{"compound": "MoWSSe₃", "space_group": "P3m1", "system": "1/1 superlattice", "method": "RPBE", "hole eff. mass (directional harmonic avg.) [mₑ]": 0.800}